NaBaCeSbO6 [F-43m, No. 216], uniaxially strained by -1.5% along [111] by PBEsol -> V/N 14.7 Å^3/atom
SiGe5N8 [R-3m, No. 166] by PBE -> harmonic average of the effective mass of holes over crystal directions 0.784 m0
TaVMoC2 [R3m, No. 160], uniaxially strained by +4.5% along [1-100] by r2SCAN -> average strain perpendicular to the loading direction -1.077 %
V2W2CN3 [Pmm2, No. 25], (001) plane strained biaxially by +2% by PBEsol -> density of states within about 0.2 eV of the Fermi energy 0.307 states/eV per atom, total energy per atom referenced to zero strain 18.48 meV/atom, average in-plane stress (σ_xx + σ_yy)/2 (tensile > 0) 15.76 GPa
CuH2OCl [Cmcm, No. 63] by HSE06 -> theoretical VBM–CBM gap 2.86 eV
cubic CsPbBr3 [Pm-3m, No. 221] by PET-OMAD-S (machine-learned potential) -> lowest q = 0 optical phonon frequency ν_opt (minus sign if imaginary) -26.91 cm-1
TaVSe5 [I4mm] by PBEsol -> unit-cell parameter a 6.584 Å, length of lattice vector c 11.70 Å, calculated density 4.103 g/cm3, mean nearest-neighbor separation 2.335 Å, shortest bond length from Se to its first coordination sphere 2.286 Å, first-shell Se bond distance (max.) 2.456 Å
Ti7V [P-6m2] by MACE-MPA-0 (machine-learned potential) -> enthalpy of formation 0.05 eV atom⁻¹